Computed values

amorphous HfO2 with 6.7 OH per nm², reaction [I]* + Hf(NMe2)4 → NMe2* + [I]Hf(NMe2)3 (Hf(NMe2)4 = tetrakis(dimethylamido)hafnium) at a full inhibitor layer of iodoethane (bound by EtI → C2H5* + I*; 1.7 per nm²), 1.19 nm² cell by rev-vdW-DF2//r²SCAN+rVV10 (remark: not checked against measurements; one patch of a glass that a learned potential made; other bonds change too) -> reaction energy (from the separated reactants to the separated products) -0.81 eV
silver (111) surface, bare before adsorption, with 3.5 × 10¹⁴ Cl atoms/cm² adsorbed, removal of one surface atom as Ag(g), surface unit cell of 0.86 nm² by RPBE//r²SCAN+rVV10 (remark: not checked against measurements; an upper bound) -> removal energy (at the easiest site found, with any ligands taken from the surface) 2.18 eV